With TASK, we obtain for an O vacancy near an interface of the HfO2/SiO2/Si(001) stack (0.5 Å into the amorphous SiO2 from interface 2, the first interface of SiO2 with HfO2, at a site bonded to 2 Hf + 1 Si) (remark: one site in one model; the defect moves or rebonds away from this site; the same calculation in HSE06 missed its lab check) a transition level above valence band of Si (+2/0) of 0.94 eV.

Calculations on oxygen vacancy near the HfO2/Si(001) interface (lower Si(001) face, interface 2 with a-HfO2, site 3.2 Å into the HfO2, bonded to 3 Hf) with TASK (remark: one site in one model; one charge is only metastable; the same calculation in HSE06 missed its lab check) yield a transition level above valence band of Si (+1/0) of 1.05 eV.

With r²SCAN, we obtain for trivalent Si center back-bonded to two Si atoms and one O atom near the interface of Si(001)/SiO2/Hf0.5Zr0.5O2 (interface 1 (SiO2 on the upper Si(001) face), 0.6 Å into the Si) (remark: one site in one model; the same calculation in HSE06 failed its lab check) a transition level above valence band of Si (+1/0) of 0.12 eV.

Calculations on a Si vacancy near the interface of SiO2 on Si(001) (model 3) (0.6 Å into the Si from interface 2, at a site bonded to 2 O + 2 Si) with HISS (remark: one site in one model; one charge is only metastable; includes a wider rearrangement of the stack; not converged with the cell's size; the same calculation in HSE06 missed its lab check) yield a transition level above valence band of Si (+2/+1) of -0.96 eV, a transition level above valence band of Si (0/-1) of 2.17 eV, a transition level above valence band of Si (0/-2) of 1.79 eV and a transition level above valence band of Si (-1/-2) of 1.42 eV.

Calculations on a dangling bond of Si3≡Si• type near the Si(001)/Al2O3 interface (interface 1 (Al2O3 on the upper Si(001) face), 0.9 Å into the Si) with TASK (remark: one site in one model; one charge is only metastable; the same calculation in HSE06 failed its lab check) yield a transition level above valence band of Si (+1/0) of -0.16 eV.

Calculations on interstitial H near the interface of Si4O5N2 on Si(001) (0.1 Å into the Si from interface 1, bonded to 1 N at charge +1, bonded to 1 Si at charge -1) with HSE06 (remark: one site in one model; one charge is only metastable; this method missed its lab check) yield a transition level above valence band of Si (+1/0) of 1.40 eV, a transition level below conduction band of Si (+1/0) of -0.27 eV, a transition level above valence band of amorphous Si4O5N2 (+1/0) of 3.89 eV and a transition level below conduction band of amorphous Si4O5N2 (+1/0) of 2.11 eV.

Calculations on nitrogen vacancy near the Si3N4/Si(111) interface (3-coordinated site (all Si) in amorphous Si3N4, 3.6 Å away from interface 2) with TASK (remark: one site in one model; a metastable level in HSE06; the glass itself may hold the carrier; the carrier is trapped on other atoms nearby; not converged with the cell's size; the same calculation in HSE06 missed its lab check) yield a transition level above valence band of Si (0/-1) of 0.79 eV.

Calculations on H interstitial near the Si2N2O–Si(001) interface (4.5 Å from interface 2 in a-Si2N2O, bonded to 1 N for q = +1 and to 2 Si for q = -1) with TASK (remark: one site in one model; one charge is only metastable; its depth differs with its charge; the same calculation in HSE06 missed its lab check) yield a transition level above valence band of Si (+1/0) of 3.93 eV and a transition level above valence band of Si (+1/-1) of 1.64 eV.